Computed values

Within harmonic transition-state theory on r2SCAN+rVV10//rev-vdW-DF2, the reaction Ti(CH3)Cl3* + AlH2* → Ti(CH3)Cl2* + AlH2Cl* on Al-terminated γ-TiAl(110) (remark: the same calculation in rev-vdW-DF2 missed its lab check on barriers; a bond is so stretched that an adsorbate may be little more than its pieces; the energy of spin polarization is rev-vdW-DF2's; the slab's lower magnetic state isn't used) is found to have a 300 °C reverse rate constant per site at unit coverages, log10(k/s⁻¹) of 9.2. H loss from adsorbed Mo(NH)(PF3)3 to give MoN(PF3)3* and H* on β-Mo2N(001) with Mo/N termination was studied in harmonic transition-state theory on rev-vdW-DF2 (remark: this method missed its lab check on barriers; the program warned about an electronic state), where its 300 °C reverse rate constant per site at unit coverages, log10(k/s⁻¹) equals 5.6. H atom transfer from adsorbed CH2N to the Si-terminated (112) surface of tetragonal MoSi2, leaving HCN* was studied in harmonic transition-state theory on rev-vdW-DF2 (remark: this method missed its lab check on barriers; the surface itself rearranges; the barrier may be too low, as DFT didn't follow the whole path), where its 300 °C reverse rate constant per site at unit coverages, log10(k/s⁻¹) equals 2.8. Within harmonic transition-state theory on rev-vdW-DF2, the elementary step SiHCH3* + * → CH3* + SiH* on Ru(0001) (remark: this method missed its lab check on barriers; the barrier may be far too high, as the path may not begin at the reactant's lowest pose) is found to have a 300 °C reverse rate constant per site at unit coverages, log10(k/s⁻¹) of 6.4. Within harmonic transition-state theory on rev-vdW-DF2, the conversion of adsorbed IrCl(CO)3 and adsorbed AlI3 into adsorbed Ir(CO)3 and adsorbed AlClI3 on Al/Ir-terminated IrAl(110) (remark: this method missed its lab check on barriers; a bond is so stretched that an adsorbate may be little more than its pieces; the barrier may be far too high, as the path may not begin at the reactant's lowest pose; only an estimate, as no saddle converged) is found to have a 300 °C reverse rate constant per site at unit coverages, log10(k/s⁻¹) of -1.4. the reaction SiH2Cl2* → SiH2Cl* + Cl* on Co/Si-terminated CoSi(100) precovered with 8.5 Cl per nm² (1.17 nm² cell) was studied in harmonic transition-state theory on r2SCAN+rVV10//rev-vdW-DF2 (remark: the same calculation in rev-vdW-DF2 missed its lab check on clean surfaces' barriers; the surface itself rearranges; the layer rearranges into a higher form than its reference, and a lower one may exist; the slab's lower magnetic state isn't used), where its 300 °C reverse rate constant per site at unit coverages, log10(k/s⁻¹) equals 4.7. Within harmonic transition-state theory on r2SCAN+rVV10//rev-vdW-DF2, *SiH2F → *SiH2 + *F over Ir(211) (remark: the same calculation in rev-vdW-DF2 missed its lab check on barriers) is found to have a 300 °C reverse rate constant per site at unit coverages, log10(k/s⁻¹) of 6.9. Within harmonic transition-state theory on rev-vdW-DF2, H atom transfer from adsorbed W(OH)F4 to the Si-terminated (112) surface of tetragonal WSi2, leaving WOF4* (remark: this method missed its lab check on barriers; a lower minimum than the products' lies just after the saddle) is found to have a 300 °C reverse rate constant per site at unit coverages, log10(k/s⁻¹) of 2.1. the RhH(PF3)2* + H* → Rh(PF3)2* + H2* step on the (111) surface of Rh was studied in harmonic transition-state theory on RPBE//rev-vdW-DF2 (remark: the barrier may be far too high, as the path may not begin at the reactant's lowest pose; no saddle was found on the path), where its 300 °C reverse rate constant per site at unit coverages, log10(k/s⁻¹) equals 13.1. Within harmonic transition-state theory on RPBE//rev-vdW-DF2, the bimolecular surface reaction of MoF6 and SiH3 adsorbates to MoF5 and SiH3F adsorbates on the (321) face of molybdenum (remark: only an estimate, as no saddle converged; a reactant or product has no intact minimum) is found to have a 300 °C reverse rate constant per site at unit coverages, log10(k/s⁻¹) of -4.0. Within harmonic transition-state theory on optB88-vdW//rev-vdW-DF2, dissociation of adsorbed SiI2 into SiI* and I* on Si-terminated NiSi2(111) (remark: the same calculation in rev-vdW-DF2 missed its lab check on barriers; no saddle, as the path falls straight to the products; a reactant or product has no intact minimum) is found to have a 300 °C reverse rate constant per site at unit coverages, log10(k/s⁻¹) of 9.7. Within harmonic transition-state theory on RPBE//rev-vdW-DF2, hydrogen transfer from CH3CH2C* to the Sc/Si-terminated ScSi(010) surface (c < a < b axis convention) to give CH3CHC* and H* is found to have a 300 °C reverse rate constant per site at unit coverages, log10(k/s⁻¹) of 5.6. Within harmonic transition-state theory on r2SCAN+rVV10//rev-vdW-DF2, the reaction AlH(CH3)2Cl* + Ti(CH3)Cl2* → Ti(CH3)2Cl2* + AlH(CH3)Cl* on Al-terminated Al3Ti(110) (remark: the same calculation in rev-vdW-DF2 missed its lab check on barriers) is found to have a 300 °C reverse rate constant per site at unit coverages, log10(k/s⁻¹) of 4.7. scission of surface-bound CCCCC into surface-bound CCC and C2 on the Ni/Si termination of NiSi(111) was studied in harmonic transition-state theory on rev-vdW-DF2 (remark: this method missed its lab check on barriers), where its 300 °C reverse rate constant per site at unit coverages, log10(k/s⁻¹) equals -1.7. cyclo[CH(SiH)CHCHCHCH](ads) → Cp(ads) + SiH(ads) on the Si-terminated (111) surface of C54-TiSi2 was studied in harmonic transition-state theory on r2SCAN+rVV10//rev-vdW-DF2 (remark: the same calculation in rev-vdW-DF2 missed its lab check on barriers; the surface itself rearranges), where its 300 °C reverse rate constant per site at unit coverages, log10(k/s⁻¹) equals 7.6. the reaction Al(C2H5)2(Cp)* → Al(C2H5)(Cp)* + C2H5* on Al/Ni-terminated NiAl(110) was studied in harmonic transition-state theory on RPBE//rev-vdW-DF2, where its 300 °C reverse rate constant per site at unit coverages, log10(k/s⁻¹) equals 8.3 and its log10 γ at 300 °C, γ = reaction probability per gas-surface collision equals -11.7.